Simulation summary

aqueous oxidation of the Si-Si bond of Si(GeH3)2(OH)-SiH3 (a cluster model of SiGe) by peracetic acid, 3 extra explicit H2O, [etchant] = 1 M, multistep oxidation pathway | LC-ωPBE-D3(BJ)/SMD//B3LYP-D4 (remark: this method missed its lab check) | Gibbs energy barrier at 25 °C (largest rise from the reactants or any minimum reached first): 109.7 kJ/mol | log10 of the Eyring rate per bond in s⁻¹ (25 °C, 1 mol/L of etchant): -6.4
the aqueous cleavage of the Si-N bond of Si(OH)3-N(CH3)2 (a cluster model of SiCN) by water (helped by H3PO4), 3 further explicit waters, etchant at 1 mol/L, associative path | ωB97M-V/SMD//B3LYP-D4 (remark: this method missed its lab check; ωB97M-V's Si-N barriers are far below those from measured etch rates) | Gibbs energy barrier at 25 °C (largest rise from the reactants or any minimum reached first, even off the path): 32.6 kJ/mol | log10 of the Eyring rate per bond in s⁻¹ (25 °C, 1 mol/L of etchant): 7.1
HF/H3PO4-induced Si–O scission in Si(OSiH3)F2-OSiH3 (a cluster mimicking SiO2) in aqueous medium, 3 extra explicit H2O, [preassociated etchant] = 1 M, associative mechanism | r2SCAN-D4/SMD//B3LYP-D4 (remark: this method missed its lab check) | Gibbs energy barrier at 25 °C (largest rise from the reactants or any minimum reached first): 47.2 kJ/mol | log10 of the Eyring rate per bond in s⁻¹ (25 °C, 1 mol/L of preassociated etchant): 4.5
reaction in water of the HF2⁻ anion with the silicon nitride model compound Si(OH)F2-NHSiH3 to break the Si–N bond, microsolvated by 3 extra waters, 1 mol/L etchant, associative route | DLPNO-CCSD(T)/CBS//B3LYP-D4 plus ωB97M-V/SMD solvation (remark: this method missed its lab check; ωB97M-V's Si-N barriers are far below those from measured etch rates) | Gibbs energy barrier at 25 °C (largest rise from the reactants or any minimum reached first): 25.6 kJ/mol | log10 of the Eyring rate per bond in s⁻¹ (25 °C, 1 mol/L of etchant): 8.3
the aqueous cleavage of the Si-N bond of SiH(NH2)2-NHSiH3 (a cluster model of hydrogen-rich nitride or polysilazane) by acid hydrolysis with H3O⁺, 3 further explicit waters, etchant at 1 mol/L, associative path | LC-ωPBE-D3(BJ)/SMD//B3LYP-D4 (remark: this method missed its lab check; probably overstates the barrier, as another protonated group would leave first; another path, with a much lower barrier, may be taken instead; ωB97M-V's Si-N barriers are far below those from measured etch rates) | Gibbs energy barrier at 25 °C (largest rise from the reactants or any minimum reached first): 53.5 kJ/mol | log10 of the Eyring rate per bond in s⁻¹ (25 °C, 1 mol/L of etchant): 3.4
the aqueous cleavage of the Ga-N bond of Ga(OH)2(H2O)-NH2 (a cluster model of GaN) by HBr, 3 further explicit waters, etchant at 1 mol/L, its parts already together, a path on which the metal first binds the new group | PBE0-D3(BJ)/SMD//B3LYP-D4 (remark: this method missed its lab check; the metal has fewer neighbors than in many solids, so may react far more easily than its film; the metal may hold too few waters; ωB97M-V's barriers on metals are below measured ones) | Gibbs energy barrier at 25 °C (largest rise from the reactants or any minimum reached first): 42.5 kJ/mol | log10 of the Eyring rate per bond in s⁻¹ (25 °C, 1 mol/L of preassociated etchant): 5.4
the aqueous cleavage of the Si-Si bond of SiH(OSiH3)2-SiH3 (a cluster model of silicon's native oxide) by HF, 3 further explicit waters, etchant at 1 mol/L, an alternative to the lowest path found, associative path | r2SCAN-D4/SMD//B3LYP-D4 (remark: this method missed its lab check) | Gibbs energy barrier at 25 °C (largest rise from the reactants or any minimum reached first): 84.5 kJ/mol
neutral aqueous hydrolysis of SiH2(OH)–Ge(SiH3)3 (a cluster mimicking SiGe) at the Si–Ge bond, associative pathway in pure water, 3 extra explicit H2O | LC-ωPBE-D3(BJ)/SMD//B3LYP-D4 (remark: this method missed its lab check; ωB97M-V's barriers for Ge and SiGe are far above those from measured etch rates) | Gibbs energy barrier at 25 °C (largest rise from the reactants or any minimum reached first): 74.2 kJ/mol | log10 of the Eyring rate per bond in s⁻¹ (25 °C, in pure water): -0.2
the aqueous cleavage of the Sn-O bond of Sn(CH3)(OH)2-OSn(OH)2CH3 (a cluster model of a tin-oxo resist) by oxalic acid, 3 further explicit waters, etchant at 1 mol/L, an alternative to the lowest path found, a path on which the metal first binds the new group | PBE0-D3(BJ)/SMD//B3LYP-D4 (remark: this method missed its lab check; rough, as a constrained structure stands in for a saddle; the metal has fewer neighbors than in many solids, so may react far more easily than its film; the metal may hold too few waters; ωB97M-V's barriers on metals are below measured ones; forms with a further bridge, which can be much lower, were left out) | Gibbs energy barrier at 25 °C (largest rise from the reactants or any minimum reached first): 34.4 kJ/mol
HCl-mediated Ge–O bond cleavage of Ge(OH)3-OH in water, 3 additional explicit water molecules, 1 M preassociated etchant, alternative associative pathway, not the lowest path found | ωB97M-V/SMD//B3LYP-D4 (remark: this method missed its lab check) | Gibbs energy barrier at 25 °C (largest rise from the reactants or any minimum reached first): 26.5 kJ/mol
bond-cleaving attack of HF, accompanied by H3PO4, on the Si–N bond of the Si3N4 cluster model Si(NH2)2F-NHSiH3 in water, 3 extra explicit H2O, [preassociated etchant] = 1 M, associative mechanism | PBE0-D3(BJ)/SMD//B3LYP-D4 (remark: this method missed its lab check; probably overstates the barrier, as another protonated group would leave first; ωB97M-V's Si-N barriers are far below those from measured etch rates) | Gibbs energy barrier at 25 °C (largest rise from the reactants or any minimum reached first): 39.8 kJ/mol | log10 of the Eyring rate per bond in s⁻¹ (25 °C, 1 mol/L of preassociated etchant): 5.8
the aqueous cleavage of the Si-Cl bond of SiCl(OH)2-Cl by water, 3 further explicit waters, in pure water, associative path | ωB97M-V/C-PCM//B3LYP-D4 (remark: this method missed its lab check) | Gibbs energy barrier at 25 °C (largest rise from the reactants or any minimum reached first): 35.3 kJ/mol | log10 of the Eyring rate per bond in s⁻¹ (25 °C, in pure water): 6.6
the aqueous cleavage of the Si-Cl bond of SiH(SiH3)2-Cl (a cluster model of silicon after a halogen's etch) by HF2⁻, 3 further explicit waters, etchant at 1 mol/L, associative path | ωB97M-V/SMD//B3LYP-D4 (remark: this method missed its lab check; rough, as its top isn't a saddle) | Gibbs energy barrier at 25 °C (largest rise from the reactants or any minimum reached first): 34.9 kJ/mol | log10 of the Eyring rate per bond in s⁻¹ (25 °C, 1 mol/L of etchant): 6.7
the aqueous oxidation of the Si-H bond of SiF3-H by H2O2, 3 further explicit waters, etchant at 1 mol/L, multistep oxidation | ωB97M-V/SMD//B3LYP-D4 (remark: this method missed its lab check) | Gibbs energy barrier at 25 °C (largest rise from the reactants or any minimum reached first): 77.4 kJ/mol | log10 of the Eyring rate per bond in s⁻¹ (25 °C, 1 mol/L of etchant): -0.8 | log10 of the second-order Eyring rate constant per bond in L mol⁻¹ s⁻¹ (25 °C, dilute limit): -0.8
aqueous-phase hydrolytic Si–Br bond scission facilitated by NH3 in the Si(SiH3)3–Br cluster representing a halogen-etched Si surface, 3 additional explicit waters, etchant concentration 1 mol/L, associative mechanism, alternative to the lowest-energy path located | ωB97M-V/C-PCM//B3LYP-D4 (remark: this method missed its lab check; rough, as a constrained structure stands in for a saddle) | Gibbs energy barrier at 25 °C (largest rise from the reactants or any minimum reached first): 34.5 kJ/mol
aqueous cleavage of the Si-O bond of Si(OH)2-O in the ring Si(OH)2O(Si(OH)2O)2 (a cluster model of strained SiO2) by HF, microsolvated by 3 extra waters, 1 mol/L etchant, associative route | LC-ωPBE-D3(BJ)/SMD//B3LYP-D4 (remark: this method missed its lab check) | Gibbs energy barrier at 25 °C (largest rise from the reactants or any minimum reached first): 50.1 kJ/mol | log10 of the Eyring rate per bond in s⁻¹ (25 °C, 1 mol/L of etchant): 4.0